According to r²SCAN+rVV10, monolayer CuYP2S6 in the CuInP2S6 structure (relaxed from a polar start, dipole pointing up) (remark: not checked against measurements; another form is lower than the polar one) has a closest Y–S contact around 6-coordinate Y of 2.70 Å, a longest Y–S contact around Y in 6-fold coordination of 2.81 Å and a Cu-S distance for Cu with 3 neighbors of 2.25 Å.